First-principles data

[HSE06 ΔSCF] Si0.5Ge0.5(001)/SiO2 heterostructure with the Si0.5Ge0.5 epitaxially strained to Si, O atom (bonded to 2 Si at 1.57 to 1.75 Å with an angle of 136°; 2.3 Å from the defect's centre; 3.1 Å into the amorphous SiO2 from the interface) at interstitial H (charge -1; 4.5 Å into the amorphous SiO2 from the interface) in a stack (remark: atoms' shifts narrowly missed their lab check; one small model of the interface; the alloy is an ordered stand-in): core-level O 1s binding-energy shift (relative to the same atom without the defect) = -2.70 eV
[RPBE ΔSCF on r2SCAN+rVV10 geometries] clean RuAl(110), C atom (in CO; bonded to O, and to Ru of the surface) of reacted W(CO)6 (split into C4O4W (on Al and Ru) and 2 × CO (on Ru)), coverage 1.00 per nm² (remark: its lab check passed, but had no case like this; other products may be lower): core-level C 1s binding energy (from the Fermi level, calibrated to one measured line) = 285.47 eV